{"compound": "tetragonal lead tellurite", "method": "r2SCAN+rVV10", "formation energy from the elements [eV atom⁻¹]": -1.3}
{"compound": "SrAg2SiTe4", "space_group": "No. 23", "method": "r2SCAN", "formation energy from the elements [eV atom⁻¹]": -0.6}
{"compound": "Bi2YO3Cl3", "space_group": "No. 12", "method": "r2SCAN+D4", "formation energy from the elements [eV atom⁻¹]": -2.2}
{"compound": "Co2SmSi2", "space_group": "No. 139", "method": "r2SCAN", "formation energy from the elements [eV atom⁻¹]": -0.7}
{"compound": "Sc2ON", "space_group": "No. 123", "method": "r2SCAN", "formation energy from the elements [eV atom⁻¹]": -2.7}
{"compound": "sodium tricyanomethanide", "space_group": "No. 167", "method": "r2SCAN", "formation energy from the elements [eV atom⁻¹]": 0.1}
{"compound": "LiSi5", "space_group": "No. 164", "method": "r2SCAN+rVV10", "formation energy from the elements [eV atom⁻¹]": 0.0}
{"compound": "Zr2SiAsTe2", "space_group": "No. 49", "method": "r2SCAN+rVV10", "formation energy from the elements [eV atom⁻¹]": -1.0}
{"compound": "CuSm3GeS7", "space_group": "No. 173", "method": "r2SCAN", "formation energy from the elements [eV atom⁻¹]": -1.7}
{"compound": "CdAuMg", "space_group": "No. 107", "method": "PBEsol", "formation energy from the elements [eV atom⁻¹]": -0.4}
{"compound": "ordered Na0.5Li1.5AuIn", "space_group": "No. 115", "method": "r2SCAN", "formation energy from the elements [eV atom⁻¹]": -0.4}
{"compound": "Zr3Hf2S3", "space_group": "No. 187", "method": "r2SCAN", "formation energy from the elements [eV atom⁻¹]": -1.4}